DFT results

According to RPBE//r2SCAN+rVV10, the etch reaction CaF2(s) + 2 Hhfac(g) → Ca(hfac)2(g) + 2 HF(g) of CaF2 bulk phase (space group Fm-3m) (remark: only r2SCAN+rVV10 has a lab check's verdict) has a ΔE_overall per atom removed of 1.85 eV. At the RPBE//rev-vdW-DF2 level, the reaction 5/3 AlH3(N(CH3)3)(g) + MoCl5(g) → Mo(s) + 5/3 AlCl3(g) + 5/3 N(CH3)3(g) + 5/2 H2(g) (remark: this method missed its lab check, putting depositions too far uphill) shows an electronic energy change of the reaction, ΔE of -4.67 eV, a reaction Gibbs energy at 200 °C with all gaseous species at partial pressures of 1 bar of -6.64 eV, a reaction Gibbs energy at 300 °C with all gaseous species at partial pressures of 1 bar of -7.03 eV and a reaction Gibbs energy at 400 °C with all gaseous species at partial pressures of 1 bar of -7.41 eV. At the transition-state theory on rev-vdW-DF2//r2SCAN+rVV10 (no better than guessing on published processes) level, the initial uptake of trimethylaluminium with no inhibitor on bare Co(0001) versus amorphous SiO2 with 4.1 OH per nm² (precursor at 10 Pa) (remark: this method missed its lab check on sticking probabilities; first steps on ideal surfaces, not a film's selectivity; one patch of a glass that a learned potential made; the limits are for a further step that takes 1 s or no time; the slab has a lower form; this approach missed its lab check on selectivity; uptake on Co(0001) may be too high) shows a lower limit of the common logarithm of the Co(0001)-to-SiO2 uptake-rate ratio at 250 °C of -2.3, a lower limit of the common logarithm of the Co(0001)-to-SiO2 uptake-rate ratio at 350 °C of -4.7, an upper limit of the common logarithm of the uptake rate on Co(0001) divided by that on SiO2, 250 °C of 0.0 and an upper limit of the common logarithm of the uptake rate on Co(0001) divided by that on SiO2, 350 °C of 0.0. At the PBEsol + defect scattering theory level, the point defect Nb_{Ta} in Ta (space group Im-3m) (remark: spin-orbit coupling would change it) shows a specific residual resistivity (dilute limit) of 0.150 μΩ cm per at.%. At the r2SCAN-D4//ωB97X-D3(BJ) level, the gas-phase dissociative electron attachment e⁻ + Pt(acac) → Pt⁻ + acac (acac: acetylacetonato) (remark: not checked against measurements) shows an Eth (thermochemical, 0 K) of 1.03 eV. According to r2SCAN+rVV10, layered hexagonal (held flat) Al0.67Sc0.33N with In on 12.5% of the cation sites (stress-free, one quasi-random Al26Sc16In6N48 cell) has a mean Bader net atomic charge on aluminum of 2.51 e, a mean Bader net atomic charge on scandium of 1.89 e, a mean Bader net atomic charge on indium of 1.60 e and a mean Bader net atomic charge on nitrogen of -2.19 e. According to HSE, vacant O site near the boundary between non-crystalline SiO2 and non-crystalline InGaZnO4 (model 2) (interface 1, depth 2.3 Å into a-InGaZnO4, CN(Ga) = 1, CN(In) = 1, CN(Zn) = 1) (remark: one site in one model; one charge is only metastable; the glass itself may hold the carrier; the defect moves or rebonds away from this site; includes a wider rearrangement of the stack; not converged with the cell's size; an unsure charge correction; a lower structure may be missing; this method missed its lab check) has a trap energy ET − EV for the +2/0 transition, with respect to the a-InGaZnO4 valence band of 3.37 eV, a (+2/0) charge transition level below the CBM of amorphous InGaZnO4 of -0.74 eV, a trap energy ET − EV for the +2/0 transition, with respect to the a-SiO2 valence band of 4.83 eV and a (+2/0) charge transition level below the CBM of amorphous SiO2 of 2.64 eV. At the harmonic transition-state theory on RPBE//rev-vdW-DF2 level, decomposition of adsorbed Ti(HBr)(NH) to adsorbed Ti(NH) and adsorbed HBr on N/Ti-terminated TiN(100) (remark: freeing the products takes more than this barrier; a reactant or product has no intact minimum) shows a log10 of the rate constant of the forward reaction in s⁻¹ at 200 °C of 8.8, a log10 of the rate constant of the forward reaction in s⁻¹ at 300 °C of 9.6 and a log10 of the rate constant of the forward reaction in s⁻¹ at 400 °C of 10.1. According to r²SCAN, an N(Si)2 dangling-bond defect near the Si(001)/Si4O5N2 interface (4.6 Å into the amorphous Si4O5N2 from interface 2, total charge 0, reaction: N-H → bare N + H on a nearby anion) (remark: one path at one site in one model; only H's modes are counted; not checked against measurements) has a ZPE correction to the forward barrier (H) of -0.118 eV, a ZPE(TS) − ZPE(initial state), D isotope of -0.084 eV, a ZPE(transition state) − ZPE(final state) for hydrogen of -0.133 eV, a zero-point shift of the backward barrier, ²H of -0.094 eV, a ZPE correction to ΔE_rxn with ordinary hydrogen (protium) of 0.015 eV and a difference in zero-point energy between products and reactants, with deuterium of 0.010 eV. According to RPBE, B in an interstitial site at an edge ⟨a⟩ dislocation on the basal plane of Co (space group P63/mmc) (Burgers vector b = 1/3⟨11-20⟩, dislocation line ∥ ⟨1-100⟩, glide plane (0001), defect spacing along the line 8.7 Å) (remark: the same calculation in r2SCAN missed its lab check in other metals) has a defect–dislocation interaction energy, with attraction counted as positive of 0.72 eV. At the RPBE + defect scattering theory level, S substituting for Au in an off-center position in Au (space group Fm-3m) shows a specific residual resistivity (dilute limit) of 10.4 μΩ cm per at.%. According to HSE06-D3(BJ)//r2SCAN+rVV10 with a ωB97M-V cluster correction, the reaction SiH3Cl(g) → SiH3* + Cl* (dissociative adsorption) at the two atoms of one dimer (bare Si and bare Si) on otherwise Cl-terminated Si(001)-(2×1) (periodic cell with a 2.36 nm² cross section) (remark: not checked against measurements) has an energy change on reactant adsorption (adsorbed minus separated) of -0.81 eV and an E_rxn of the product vs. separated reactants of -2.45 eV. According to ωB97M-V without VV10//ωB97X-D3(BJ), gaseous BMe2(OH) (name: hydroxydimethylborane) (remark: not checked against measurements) has an orientationally averaged static electronic polarizability of 6.72 Å3. According to r2SCAN+rVV10, the etch step (*O)3Si(OH) + HF(g) + NH3(g) → (*O)3SiF + H2O(g) + NH3(g) (HF replacing OH, with NH3 as the proton's relay) on amorphous SiO2 with 4.1 OH per nm² (at a site where one Si atom starts bonded to O at 1.59, O at 1.61, O at 1.64, O at 1.65 Å, 1.45 nm² cell) (remark: this method missed its lab check on barriers; one patch of a glass that a learned potential made; one site of one small amorphous model; the saddle covers only part of the step; the surface is metastable, as it has a lower form) has an intrinsic activation energy (relative to the adsorbed reactant) of 1.04 eV, an energy of the TS referenced to the separated reactants of -0.78 eV, a backward barrier from the adsorbed product state of 0.86 eV and an overall activation barrier including product desorption (maximum energy increase from any state to a subsequent one) of 1.48 eV. According to r2SCAN + SOC, SrPd2Bi2 (space group P4/nmm) (at the r2SCAN equilibrium geometry) (remark: without dispersion, so weakly bound layers or chains may lie too far apart) has a ρλ along the a axis at constant λ of 17.4 ×10⁻¹⁶ Ω m², a product of bulk resistivity and electron mean free path for current along c, with constant mean free path of 48.7 ×10⁻¹⁶ Ω m² and a resistivity scaling figure of merit ρλ (constant-λ approximation, from orientation-averaged σ) of 22.2 ×10⁻¹⁶ Ω m². At the ωB97M-V//r2SCAN+rVV10 level, the reaction Si (adatom) + Al (top layer) → Si (top layer) + Al (adatom) (incorporation of an adatom) on clean AlN (11-20) (1.07 nm² slab cell) (remark: not checked against measurements; includes a rearrangement of the surface) shows an E_inc (negative = favorable) of -0.42 eV.